Computed values

CO2 adsorbed on Mo(110); optB88-vdW//rev-vdW-DF2 (remark: the same calculation in rev-vdW-DF2 missed its lab check on binding energies); ΔG_ads (harmonic approximation, 200 °C, 10 Pa): -0.36 eV; ΔG_ads (harmonic approximation, 300 °C, 10 Pa): -0.11 eV; ΔG_ads (harmonic approximation, 400 °C, 10 Pa): 0.14 eV
OH-terminated m-ZrO2(-111) (4.5 bridging OH nm⁻²), C atom (bonded to H, N and C; one of 2 alike) of intact adsorbed pyridine, adsorbed at an areal density of 0.75/nm²; r²SCAN on r²SCAN+rVV10 geometries; atoms-in-molecules (AIM) charge on C in the ground state: 0.50 e; Bader charge of C with the core hole (hole charge included): -0.72 e; Bader electron gain ΔN of the adsorbate in response to core ionization (overestimates the transferred charge): 0.13; max–min spread in initial-state C 1s chemical shifts among like atoms: 0.17 eV
I_S in free-standing monolayer 1T-HfS2; rev-vdW-DF2 (remark: depends on the cell's size; not checked against measurements); E_f (q = 0) vs. solid I and α-S: 1.01 eV
reaction SiHF* → SiH* + F* on Ru/Si-terminated CsCl-type RuSi(110); RPBE//rev-vdW-DF2 (remark: the saddle has no imaginary mode on a rigid slab); reaction barrier measured from the adsorbed reactant: 0.79 eV
a-SiO2 with a low mass density, one CO2 molecule, lowest-energy site in one cell, centered 2.93 Å from the nearest atom of the pristine glass, shortest contact C–O 2.94 Å; r²SCAN+rVV10 (remark: not checked against measurements; the glass is a bond-switching model); dissolution energy (referenced to the free gas, negative if favorable): -0.45 eV; solution-energy zero-point correction ΔE_ZPE: 0.02 eV
Cu2O(100) with bridging OH at an areal density of 5.6/nm², standing in for copper's native oxide, reaction O-H* + Ru(PhEt)(Et-chd) → O-Ru(PhEt)(Et-chd·H)* (Ru(PhEt)(Et-chd) = (1-ethyl-1,4-cyclohexadiene)(ethylbenzene)ruthenium), 1.43 nm² surface unit cell, gas-phase pressure of 10 Pa; transition-state theory on optB88-vdW//r²SCAN+rVV10 (remark: r2SCAN+rVV10 missed its lab check on sticking probabilities; a lower path may exist); lg(k_rev/s⁻¹), T = 250 °C: 5.9
In-Zn-O in the amorphous phase (In:Zn at. ratio 1:3), O atom (bonded to 1 In and 3 Zn; 3.78 Å from the defect) at interstitial H (charge -1; as a hydroxyl; nearest metals Zn at 2.0 Å, Zn at 2.2 Å, Zn at 2.6 Å, In at 2.6 Å and Zn at 2.7 Å); DFT-r2SCAN (remark: not checked against measurements; a learned potential made the glass; it may ionize in a larger cell; metals trap two of the electrons, and in HSE06 such forms are almost never as stable as charge +1; without the cell's charged background, about 0.2 eV higher per unit of positive charge; with the core hole its sign may differ); O 1s binding energy shift without final-state effects, relative to the O average in the defect-free film: -0.13 eV; initial-state ΔBE(O 1s) vs. the same atom without the defect: -0.07 eV
otherwise unpassivated Si(001)-(2×1), reaction GeH3* → GeH2* + H* (decomposition of an adsorbed fragment; the group's H moves to a surface Si atom that is bonded to its site, and its Ge atom bonds to a surface Si atom that is bonded to its site) at neighbouring atoms of two dimers in one row (Si-GeH3 and Si-H), A = 2.36 nm² per surface cell; HSE06-D3(BJ)//r²SCAN+rVV10 (remark: not checked against measurements; a state with two lone dangling bonds may have a lower, spin-polarized form; the path was followed in a higher electronic state); energy of reaction: -0.30 eV
isolated neutral Na–I diatomic system, lowest-lying state found, measured from the free-atom dissociation limit; scalar-relativistic r²SCAN (remark: not checked against measurements); pair interaction energy at an interatomic distance of 1.8 Å: 3.214 eV; pair interaction energy at an interatomic distance of 2 Å: -0.289 eV; pair interaction energy at an interatomic distance of 2.2 Å: -2.121 eV
MoSi2 in I4/mmm, native silicon interstitial (Si_{i}); RPBE + defect scattering theory (remark: not checked against measurements; only the initial slope, as a whole at.% may add far less; may not be converged with the cell's size; another form has nearly the same energy); direction-averaged residual resistivity per atomic percent in the dilute limit: 180 μΩ cm per at.%
Nb in Im-3m, Ag_Nb at the 1/2⟨111⟩ edge dislocation, b = 1/2⟨111⟩, line direction ⟨112⟩, slip plane (110), defect spacing of 8.0 Å along the line; RPBE on PBEsol geometries (remark: the same calculation in r2SCAN missed its lab check in other metals); binding energy to the dislocation (positive = attractive): 0.05 eV
fluorinated wurtzite ZnO (10-10) surface with an F coverage of 11.9 nm⁻², ligand transfer F* + TiCl4 → Cl* + TiFCl3, which hands Cl to a top Zn atom (originally bonded to 4 F and 1 O), surface area of 1.34 nm² per cell; ωB97M-V//r²SCAN+rVV10 (remark: r2SCAN+rVV10 missed its lab check on barriers; a higher saddle may lie on the way; a ligand has nearly transferred in the adsorbed state; a lower path may exist; the barrier may be largely the molecule's release from another site; the saddle covers only part of the step; the surface is metastable, as it has a lower form); ΔE‡ relative to the adsorbed state: 0.90 eV